DFT results

## TaGe2 (Pnma)
MACE-MPA-0 (machine-learned potential) results
formation energy from the elements: -0.17 eV per atom